DFT results

formula  symmetry  theory  density ρ [g/cm3]  energy relative to competing phases [meV per atom]  cohesive energy [eV atom⁻¹]
monoclinic Ga3P4  C2  r2SCAN+rVV10  3.96  64  3.70